Compound; Space group; Theory; Total magnetic moment per atom [μB per atom]
Ta4Cr9; R-3m; r²SCAN; 0.00